DFT results

Within Stillinger-Weber (force field), Hg2Zn2SSeTe2 (Pmm2, orthorhombic) is found to have an excess enthalpy over a mechanical mixture of P-4m2 Zn4SSeTe2 and P-4m2 Hg4SSeTe2 of 5.901 meV atom⁻¹.